Fe2IrAu in C2/m was studied in r²SCAN, where its unit-cell edge length a equals 5.521 Å, its b-axis lattice constant equals 5.524 Å, its length of lattice vector c equals 3.710 Å, its density equals 14.70 g/cm³, its mean nearest-neighbour (NN) spacing equals 2.693 Å and its average bond length from Ir to its 12 closest atoms equals 2.716 Å.
Within HSE, Zn3TeS2 in I212121 (+2% biaxial strain in the (001) plane) is found to have a calculated minimum vertical band gap of 1.879 eV.
Within HSE06+D3(BJ), Zr2TiS3H3Br3 in Cm is found to have a calculated minimum vertical band gap of 2.507 eV.
WV3N4 in Cmm2 was studied in HSE, where its calculated energy gap equals 0.00 eV.
Within r²SCAN, NbNi3 in Pm-3m is found to have a net spin moment of 0.21 Bohr magnetons per atom.
RbSrCO3F in P-6m2 (+2% biaxial strain in the (10-10) plane) was studied in r²SCAN, where its static dielectric constant κ equals 7.2.
BaMgZn2Al2 in P-3m1 was studied in HSE, where its calculated energy gap equals 0.00 eV.
V2Cr3 in I4/mmm was studied in r²SCAN, where its mean atomic volume equals 12.0 Å^3/atom.